According to r2SCANh, InTlAl3Sb5 (space group No. 44) has a calculated direct gap Eg,dir of 0.990 eV. According to r2SCAN meta-GGA, Nb3Zn2 (space group I4/mmm) has a c-axis resistivity scaling figure of merit (ρ0λ) of 12.82 10⁻¹⁶ Ω m². According to r2SCAN meta-GGA, Sr2Hf3O8 (space group No. 12) has a shortest Hf nearest-neighbour distance of 2.037 Å and a first-shell Hf bond distance (max.) of 2.214 Å. At the r2SCAN meta-GGA level, In4PAsSb2 (space group Pmm2) (+1% biaxial strain in the (001) plane) (remark: without LO-TO splitting) shows a highest optical phonon frequency at Γ of 278 cm-1. According to HSE06 hybrid DFT, CdO (space group No. 216) has a calculated direct gap Eg,dir of 0.991 eV. Measurements on CdO (Fm-3m) find a smallest direct gap of 2.2 eV. According to r2SCAN meta-GGA, Mg2SiO4 (space group No. 164) has a κl,avg (300 K) of 9.498 W/m·K, a κL perpendicular to c at room temperature of 6.561 W/m·K, a c-axis κ_lat at room temperature of 15.37 W/m·K and an isotopically pure lattice thermal conductivity κ_pure at room temperature, averaged over x, y and z of 9.690 W/m·K. Experimentally, Mg2SiO4 (forsterite, Pnma) has a thermal conductivity of 5.12 W/(m K), a thermal conductivity of 5.573 W/(m K) and a thermal conductivity of 3.35 W/(m K) (298 K, substrate ceramic). At the PET-OMat-S (machine-learned potential) level, Ta5Ni (space group C2/m) shows a bulk modulus B of 197 GPa. At the DFT (PBEsol) level, V4NiZn (space group No. 123) shows an enthalpy of formation of -0.08 eV/atom. At the PET-OMat-S (machine-learned potential) level, Sr3GeO5 (space group No. 215) shows an atomic volume of 17.1 Å3/atom. According to PET-OMat-S (machine-learned potential), stannite Cu2MnSnS4 (space group I-42m) (+0.5% biaxial strain in the (110) plane) (remark: without LO-TO splitting) has a highest optical phonon frequency at Γ of 314 cm-1. At the r2SCAN meta-GGA level, In2Al3P5 (space group No. 44) (on the lattice of In2Al3As5) shows an average nearest-neighbor distance ⟨dNN⟩ of 2.488 Å and an average P-site bond length (4 nearest neighbors) of 2.532 Å. At the r2SCAN meta-GGA level, CdZnS2 (space group R3m) (+3% shear strain between [0001] and [11-20]) shows a min. optical phonon freq. at Γ (imag. as negative) of 32.71 cm-1. According to r2SCAN+rVV10, Co4N (space group No. 221) (+3% biaxial strain in the (111) plane) has a total magnetic moment per atom of 1.35 μB per atom. At the HSE06 hybrid DFT level, Zr6CoIn2 (space group No. 189) (remark: without LO-TO splitting) shows a highest optical phonon frequency at Γ of 208 cm-1. According to DFT (PBEsol), ZrWSi (space group No. 189) (remark: doubtful) has an electrical resistivity at 300 K of 126.0 μΩ-cm. According to r2SCAN meta-GGA, Ca3Hf2ZrSb6 (space group No. 8) has a calculated band gap Eg of 0.00 eV. At the HSE06 hybrid DFT level, GeCu2O4 (space group No. 70) (+2% biaxial strain in the (110) plane) shows an a of 5.576 Å, a unit-cell parameter c of 10.11 Å, a D_calc of 5.574 g/cm^3, an average nearest-neighbor distance ⟨dNN⟩ of 1.814 Å, a shortest Cu nearest-neighbour distance of 1.923 Å and a first-shell Cu bond distance (max.) of 1.965 Å. According to r2SCAN meta-GGA, Hg4SeTe3 (space group No. 121) has a D_calc of 7.731 g/cm^3, an average nearest-neighbor distance ⟨dNN⟩ of 2.754 Å, an a of 6.479 Å, a unit-cell parameter c of 12.94 Å and an average Hg-site bond length (4 nearest neighbors) of 2.805 Å. At the LDA (VWN) level, YFe2Si2 (space group No. 139) shows a calculated band gap Eg of 0.00 eV. According to DFT (PBEsol), β1-Cu3Al (space group No. 225) (+1% biaxial strain in the (111) plane) has a min. optical phonon freq. at Γ (imag. as negative) of 151.8 cm-1. At the DFT (PBEsol) level, Ga2Se3 (space group No. 44) (on the lattice of Ga2S3) shows a calculated band gap Eg of 0.71 eV. When unstrained Ga2Se3 (β, Cc) is measured, the band gap is 1.98 eV (300 K, electrical). At the HSE06 hybrid DFT level, VNi2Zn (space group P4/mmm) (on the lattice of VRu2Zn) shows a total magnetic moment per atom of 0.83 μB per atom. At the DFT (PBEsol) level, HfTi2Sn (space group No. 47) shows a D_calc of 8.722 g/cm^3, an average nearest-neighbor distance ⟨dNN⟩ of 2.909 Å, an a of 3.193 Å, a lattice parameter b of 3.733 Å, a unit-cell parameter c of 6.277 Å and an average Sn-site bond length (12 nearest neighbors) of 2.991 Å. According to optB86b-vdW, Y2Zr2O7 (space group No. 12) has a calculated direct gap Eg,dir of 4.472 eV.